formula; case; method; remark; result
OH on fluorinated tetragonal (anatase) TiO2(001) with terminal F at 4.7 nm⁻²; coverage 0.78 per nm², intact; r²SCAN+rVV10; the real surface's reconstruction is left out; "shortest adsorbate–surface O–Ti distance 1.77 Å; shortest H···F hydrogen-bond distance (adsorbate O-H donor) 2.10 Å; largest change in O-H bond length on adsorption -0.003 Å"
O2 adsorbed on bare tetragonal SrTiO3(001), TiO2-ended; coverage 0.83 per nm², intact; r²SCAN+rVV10; the real surface's reconstruction is left out; "shortest adsorbate–surface O–Ti distance 2.46 Å; largest-magnitude change in O-O bond length on adsorption (signed) -0.001 Å"